formula & space group & system & method & result \\
\hline
kesterite-type Cu$_{2}$ZnSnS$_{4}$ & - & +1.2% biaxial strain in the (001) plane & r2SCAN+SOC & strain energy per atom 1.504 meV per atom; mean biaxial stress (tension positive) 1.004 GPa \\
BeNaAgSiSe$_{4}$ & I$\bar{4}$, #82 & -1.6% uniaxial strain along [110] & GGA-PBEsol & strain energy per atom 0.449 meV per atom; tension-positive uniaxial stress -0.410 GPa \\